DFT results

With r²SCAN, we obtain for a neutral iron vacancy (V(Fe)) in tetragonal NiPt2Fe (P4/mmm) (32-atom supercell, referenced to the pure elements) (remark: doubtful: it includes the strain energy of another functional's geometry) a defect formation energy of 1.33 eV.

Calculations on neutral indium on the lithium site (In(Li)) in tetragonal LiInO (P4/mmm) (-1.5% biaxial epitaxial strain on (001) (ordered-phase indexing), 24-atom simulation cell, elemental phases as reference) with BLYP (remark: doubtful: it includes the strain energy of another functional's geometry) yield a defect formation energy of 2.89 eV.